DFT results

S2Se4TiZr2 (C2/m, monoclinic), under biaxial strain of +2.25% in the (010) plane by GFN1-xTB (tight binding) (remark: doubtful: it relaxed to a cell whose proportions differ from the given one's by over 8%) => lowest Γ-point phonon frequency excluding acoustic modes (imaginary reported as negative) 45.20 cm-1
Ba2O4Sn (Pbam, orthorhombic) by SevenNet-l3i5 (machine-learned potential) => lowest Γ-point phonon frequency excluding acoustic modes (imaginary reported as negative) 64.66 cm-1
AlB2-type B2Zr by SevenNet-l3i5 (machine-learned potential) => lowest Γ-point phonon frequency excluding acoustic modes (imaginary reported as negative) 349.0 cm-1
F2NbO8TaZr2 (P2, monoclinic), +2.25% (001) biaxial strain, out-of-plane dimension fixed by PBEsol => lowest Γ-point phonon frequency excluding acoustic modes (imaginary reported as negative) 97.19 cm-1
K4O6SSe (P3m1, trigonal), under biaxial strain of -1% in the (0001) plane by PBEsol => lowest Γ-point phonon frequency excluding acoustic modes (imaginary reported as negative) -72.96 cm-1, ⟨ε_∞⟩ 2.607, directionally averaged long-wavelength refractive index 1.615, optical anisotropy Δn (n_e − n_o) -0.045
CsH4In (F-43m, cubic) by PBEsol => lowest Γ-point phonon frequency excluding acoustic modes (imaginary reported as negative) 63.35 cm-1, ⟨ε_∞⟩ 2.961, directionally averaged long-wavelength refractive index 1.721, optical anisotropy Δn (n_e − n_o) 0.000
AlB2-type ScZn2, under biaxial strain of -1% in the (0001) plane by LDA => lowest Γ-point phonon frequency excluding acoustic modes (imaginary reported as negative) 122.6 cm-1
GeLi2S3 (Imm2, orthorhombic) by PET-OMAD-S (machine-learned potential) => lowest Γ-point phonon frequency excluding acoustic modes (imaginary reported as negative) 88.03 cm-1
Ga2In3P2Sb3 (C2, monoclinic), +1.6% (010) biaxial strain, out-of-plane dimension fixed by MACE-MPA-0 (machine-learned potential) => lowest Γ-point phonon frequency excluding acoustic modes (imaginary reported as negative) 60.52 cm-1
HfPd3 (Pm-3m, cubic) by HSE06 => lowest Γ-point phonon frequency excluding acoustic modes (imaginary reported as negative) 104.5 cm-1
Cs2Li2PtO4 (C2/m) by SevenNet-0 (machine-learned potential) => lowest Γ-point phonon frequency excluding acoustic modes (imaginary reported as negative) 38.81 cm-1
AsMgScY2 (P4/mmm, tetragonal) by SevenNet-0 (machine-learned potential) => lowest Γ-point phonon frequency excluding acoustic modes (imaginary reported as negative) 39.11 cm-1
vacancy-ordered double perovskite Br6Cs2Sn (Fm-3m, cubic) by PBEsol => lowest Γ-point phonon frequency excluding acoustic modes (imaginary reported as negative) 30.24 cm-1, optical anisotropy Δn (n_e − n_o) 0.000
In2O3 (P31c, trigonal) by r2SCAN => lowest Γ-point phonon frequency excluding acoustic modes (imaginary reported as negative) -68.62 cm-1
GeNiTa (Pnma, orthorhombic) by PET-OMAD-S (machine-learned potential) => lowest Γ-point phonon frequency excluding acoustic modes (imaginary reported as negative) 49.54 cm-1
FeSSe (Pmn2_1, orthorhombic) by SOGGA => lowest Γ-point phonon frequency excluding acoustic modes (imaginary reported as negative) 164.6 cm-1